Computed values

compound	symmetry	case	functional	remark	result	measured
dilead trioxide (Pb₂O₃)	P2₁/c	-	G₀W₀@r²SCAN	-	bandgap calculated with G0W0 2.24 eV	-
SrI2-type calcium dichloride	-	(121)-oriented surface	r2SCAN meta-GGA	-	ionisation energy 7.50 eV	-
zinc carbodiimide (ZnCN₂)	I4̄2d	-	the study of doping limits (r²SCAN, against HSE06's band edges)	-	n-type dopability limit below the conduction-band minimum (CBM) 0.80 eV; p-type Fermi level limit above Ev 1.35 eV; larger of the n-type and p-type doping limits 1.35 eV	-
orthorhombic calcium titanium trioxide	Pnma	(010)-oriented surface, against: Si	band alignment (HSE06, as a correction to r²SCAN+rVV10)	from the mean of two faces 2.5 eV apart	electron barrier height Φe from silicon calculated with the HSE06 hybrid functional 1.92 eV; VBO relative to Si (HSE06, positive for a VBM below that of Si) 0.89 eV; lower of the electron and hole barrier heights from silicon calculated with HSE06 0.89 eV	-
Al₄Zr₅	P6₃/mcm	-	r2SCAN meta-GGA	-	average volume per atom 19.9 Å³ per atom	-
ScAsTe	Pnma	-	r²SCAN+rVV10	-	ρ_calc 6.17 g/cm3; energy relative to the most stable decomposition products 22 meV atom⁻¹; E_coh 4.40 eV atom⁻¹	-
Ta2Nb5Co6	R-3m	-	r2SCAN meta-GGA	-	largest atomic magnetic moment 1.13 μB; Js 0.00 T; absolute spin polarisation at the Fermi level 0.00 %; ferromagnetic stabilization energy relative to the lowest competing magnetic order -6 meV per magnetic atom	-
AgPd₃S₄	P4₂/m	-	r²SCAN+rVV10	-	formation energy -0.36 eV atom⁻¹	-
Cu₂OSc₆	C2/m	-	r2SCAN meta-GGA	-	E_surf for the lowest-energy termination of the most easily formed face 1.33 J/m^2; electron work function for the energetically most favorable surface orientation and termination 3.31 eV	-
4H-stannic sulfide	-	-	r2SCAN meta-GGA	-	bulk modulus K 25 GPa	SnS2 (berndtite, P-3m1): bulk modulus = 29 GPa (single crystal, linear P-V fit to 5 GPa, static compression)
Be₁₆CdSe₃₂Zn₁₅	I4̄	-	B3LYP	-	magnetic moment 0.00 μ_B/atom	-
As₂Rh₃Th	C2/m	-	r2SCAN meta-GGA	-	formation energy -0.95 eV atom⁻¹	-
GaGe₂Li₅O₈	P2₁	(101)-oriented surface	r2SCAN meta-GGA	-	surface energy 0.94 J/m^2	-
AlInLi₂Te₄	C2	-	r²SCAN+rVV10	-	formation energy -0.78 eV atom⁻¹	-
N₂₄Nb₇SbZn₁₆	Pm	-	r²SCANh	-	formation energy -0.56 eV atom⁻¹	-
SrMg6Ga2	P4/mmm	-	r2SCAN meta-GGA	-	bulk modulus K 42 GPa	-